Computed values

formula  space group  system  method  remark  result
La4Zn2Al  R-3m, rhombohedral  -  PET-OMat-S (machine-learned potential)  -  VRH shear modulus G 11.90 GPa; E_Hill 32.20 GPa; elastic stiffness c11 57.77 GPa; elastic stiffness c12 36.11 GPa; elastic stiffness c13 16.96 GPa; elastic stiffness c33 73.69 GPa
Ba2Zn4Si3Ge  Amm2, orthorhombic  -  MACE-MPA-0 (machine-learned potential)  -  VRH shear modulus G 34.07 GPa; E_Hill 84.96 GPa; highest Gamma-point phonon wavenumber of the calculated cell 309.8 cm-1; Poisson's ratio νH in the Hill approximation 0.247; longitudinal wave speed cL in a polycrystal 4.350 km/s; shear sound speed (polycrystalline) 2.522 km/s
CaLaCu2Si2Ge2  Amm2, orthorhombic  SL with (m, n) = (1, 1)  PET-OMat-S (machine-learned potential)  -  VRH shear modulus G 38.52 GPa; E_Hill 98.88 GPa; highest Gamma-point phonon wavenumber of the calculated cell 347.3 cm-1; Poisson's ratio νH in the Hill approximation 0.283; longitudinal wave speed cL in a polycrystal 4.817 km/s; shear sound speed (polycrystalline) 2.648 km/s
CsKRbAu3As2  R3m, rhombohedral  SL with (m, n) = (1, 1)  PET-OMAD-S+D3(BJ) (machine-learned potential)  -  VRH shear modulus G 12.83 GPa; E_Hill 33.90 GPa; highest Gamma-point phonon wavenumber of the calculated cell 237.2 cm-1; Poisson's ratio νH in the Hill approximation 0.321; longitudinal wave speed cL in a polycrystal 2.493 km/s; shear sound speed (polycrystalline) 1.280 km/s
TaFe2Ni2Zn  Imm2, orthorhombic  SL with (m, n) = (1, 1)  LDA  doubtful  VRH shear modulus G 101.0 GPa; E_Hill 268.1 GPa; highest Gamma-point phonon wavenumber of the calculated cell 438.8 cm-1; Poisson's ratio νH in the Hill approximation 0.327; longitudinal wave speed cL in a polycrystal 5.855 km/s; shear sound speed (polycrystalline) 2.970 km/s
Co3Ru3Al5Ge  Cmmm, orthorhombic  SL with (m, n) = (2, 2)  MACE-MPA-0 (machine-learned potential)  -  VRH shear modulus G 112.0 GPa; E_Hill 282.6 GPa; Poisson's ratio νH in the Hill approximation 0.262; longitudinal wave speed cL in a polycrystal 6.801 km/s; shear sound speed (polycrystalline) 3.864 km/s; Debye temperature from elastic wave velocities 548.4 K
Zn4Ga2MgAl  C2/m  1 + 1 superlattice  MACE-MPA-0 (machine-learned potential)  -  VRH shear modulus G 7.39 GPa; E_Hill 21.26 GPa; Poisson's ratio νH in the Hill approximation 0.438; longitudinal wave speed cL in a polycrystal 3.475 km/s; shear sound speed (polycrystalline) 1.157 km/s; Debye temperature from elastic wave velocities 152.4 K
GeSeS  P-4m2, tetragonal  SL with (m, n) = (2, 2)  PET-OMat-S+D3(BJ) (machine-learned potential)  -  VRH shear modulus G 20.01 GPa; E_Hill 51.57 GPa; highest Gamma-point phonon wavenumber of the calculated cell 416.2 cm-1; Poisson's ratio νH in the Hill approximation 0.288
Nb2CoIrSi2  P-4m2, tetragonal  SL with (m, n) = (2, 2)  HSE06  -  VRH shear modulus G 107.5 GPa; E_Hill 277.7 GPa; Poisson's ratio νH in the Hill approximation 0.291; longitudinal wave speed cL in a polycrystal 6.484 km/s; shear sound speed (polycrystalline) 3.520 km/s; Debye temperature from elastic wave velocities 466.7 K
MgFePdPt  Pmmm, orthorhombic  SL with (m, n) = (1, 1)  PET-OMat-S (machine-learned potential)  -  VRH shear modulus G 56.96 GPa; E_Hill 150.5 GPa; Poisson's ratio νH in the Hill approximation 0.321; longitudinal wave speed cL in a polycrystal 4.524 km/s; shear sound speed (polycrystalline) 2.323 km/s; Debye temperature from elastic wave velocities 314.0 K
La2Ni2Sn2SiGe  Amm2, orthorhombic  SL with (m, n) = (1, 1)  PET-OMat-S (machine-learned potential)  -  VRH shear modulus G 27.32 GPa; E_Hill 73.64 GPa; highest Gamma-point phonon wavenumber of the calculated cell 280.1 cm-1; Poisson's ratio νH in the Hill approximation 0.348; longitudinal wave speed cL in a polycrystal 4.052 km/s; shear sound speed (polycrystalline) 1.957 km/s
Na2SrCaSb2  P-4m2, tetragonal  SL with (m, n) = (1, 1)  PET-MAD-S 1.6 (machine-learned potential)  -  VRH shear modulus G 16.49 GPa; E_Hill 41.20 GPa; Poisson's ratio νH in the Hill approximation 0.249; longitudinal wave speed cL in a polycrystal 3.862 km/s; shear sound speed (polycrystalline) 2.232 km/s; Debye temperature from elastic wave velocities 225.8 K
PtAuAg2  R-3m, rhombohedral  SL with (m, n) = (1, 1)  MACE-MPA-0 (machine-learned potential)  -  VRH shear modulus G 36.87 GPa; E_Hill 101.1 GPa; elastic stiffness c11 208.8 GPa; elastic stiffness c12 110.4 GPa; elastic stiffness c13 88.94 GPa; elastic stiffness c33 191.4 GPa
LuScSe2  P-6m2, hexagonal  SL with (m, n) = (2, 2)  PET-MAD-S 1.6 (machine-learned potential)  -  VRH shear modulus G 47.81 GPa; E_Hill 121.3 GPa; highest Gamma-point phonon wavenumber of the calculated cell 241.7 cm-1; Poisson's ratio νH in the Hill approximation 0.268; longitudinal wave speed cL in a polycrystal 4.535 km/s; shear sound speed (polycrystalline) 2.552 km/s
LaAuIn3  I4mm  -  PET-OMAD-S (machine-learned potential)  -  VRH shear modulus G 16.26 GPa; E_Hill 44.88 GPa; elastic stiffness c11 79.17 GPa; elastic stiffness c12 60.23 GPa; elastic stiffness c13 47.58 GPa; elastic stiffness c33 90.88 GPa
MgHfNbC  P2/m, monoclinic  SL with (m, n) = (1, 1)  PET-MAD-S 1.6 (machine-learned potential)  -  VRH shear modulus G 60.56 GPa; E_Hill 151.9 GPa; Poisson's ratio νH in the Hill approximation 0.254; longitudinal wave speed cL in a polycrystal 4.926 km/s; shear sound speed (polycrystalline) 2.827 km/s; Debye temperature from elastic wave velocities 364.6 K